Simulation summary

We ran r2SCAN+rVV10 and r2SCAN on As4Ga2MgSn [I-42m, tetragonal] and found that its frequency of the most intense Raman mode is 241 cm-1, its integrated intensity of the strongest Raman line as a percentage of the total is 27, its scattering efficiency of the most intense Raman band is 2900 ×10⁻⁹ per cm per sr, its sum of the scattering efficiencies of all Raman lines is 11000 ×10⁻⁹ per cm per sr and its mean ε_∞ is 11.02. We ran r²SCAN on Al7N8Sc [Cm, monoclinic] and found that its P_sp is 128 μC/cm², its upper bound on the polarization switching barrier is 289 meV atom⁻¹, its potential-well depth of the polar phase (upper limit) is 122 meV atom⁻¹, its upper bound on the ideal switching field is 128 MV/cm and its excess energy of the non-polar reference phase over the polar crystal is 122 meV atom⁻¹. When In3Se4 [R-3m] is calculated with r2SCAN+rVV10, the max. phonon frequency is 202 cm-1, the mean phonon frequency is 119 cm-1, the Debye temperature from the mean phonon frequency is 229 K, the widest phononic band gap is 6 cm-1, the vibrational zero-point energy is 22.2 meV atom⁻¹ and the gravimetric heat capacity at constant volume (298 K) is 0.256 kJ/(kg K). When AgK2S4Ta [Fddd, orthorhombic] is calculated with r2SCAN+rVV10, the E_f is -1.18 eV per atom. When BaZrO3 (Pm-3m) is measured, the density is 6.23 g/cm³ (cubic perovskite, theoretical density). When cubic BZO [Pm-3m, cubic] is calculated with r²SCAN, the formation energy relative to the convex hull is 0.0 meV atom⁻¹, the cohesive energy (E_coh) is 6.85 eV per atom and the density is 6.18 g/cm^3. When p-type carriers in pre-perovskite PTO [I4/m, tetragonal] is calculated with HSE06 + SOC, the thermopower at 300 K for a doping level of 1e+18 cm⁻³ is 512 μV/K, the thermopower at 300 K for a doping level of 1e+19 cm⁻³ is 316 μV/K, the thermopower at 300 K for a doping level of 1e+20 cm⁻³ is 143 μV/K and the thermopower at 300 K for a doping level of 1e+21 cm⁻³ is 84 μV/K. When MoSeTe [R3m, rhombohedral] is calculated with r2SCAN+rVV10, the Mo-projected ⟨ω_ph⟩ is 215 cm-1, the Te-projected ⟨ω_ph⟩ is 141 cm-1 and the Se-projected ⟨ω_ph⟩ is 182 cm-1. We ran r2SCAN and r2SCAN+rVV10 on LiAuI4 [P21/c] and found that its highest polar longitudinal optical phonon frequency is 249 cm-1.